Simulation summary

We ran GGA-PBEsol on purple gold (AuAl2) and found that its elastic stiffness constant C44 is 52.53 GPa, its ν_H is 0.339, its polycrystalline longitudinal elastic wave velocity v_l is 4.714 km/s, its speed of sound (shear waves, polycrystal) is 2.326 km/s and its θ_D^el is 296.1 K. When AuAl2 (Fm-3m) is measured, the Debye temperature is 297 K (CaF2 type, calorimetric, from 1.4-4.2 K heat capacity, low-temperature calorimetry).

When a sheet of WMoS4 is calculated with LDA (VWN), the theoretical minimum vertical band gap is 1.812 eV.